Simulation summary

According to r2SCAN+U, Mo2GdCsO8 [No. 49] has a density of 5.13 g/cm³ and an energy above competing phases of -41 meV/atom. According to r2SCAN+rVV10, Sr3Ge2P4 [P21/c] has a net magnetic moment of 0.0 μB/atom. According to the Bethe-Salpeter equation (on r2SCAN's bands), low quartz (silica) (gap: HSE06) has a binding energy of the lowest singlet exciton by the Bethe-Salpeter equation of 1.256 eV, a height of the first bright exciton above the lowest singlet of 1071 meV, a separation of the lowest singlet from the first that isn't dark of 0.000 meV and a height of the lowest singlet exciton above the lowest triplet of 272.9 meV. Experimentally, it has an exciton binding energy of 0.6 eV (α-quartz, single crystal, approximate, absorption edge minus first exciton peak). At the r2SCAN+rVV10 with the gap of HSE06, with independent particles level, PtNa2Te2 [No. 36] shows a film's extinction coefficient k at 365 nm of 1.57 and a film's refractive index n at 365 nm of 2.78.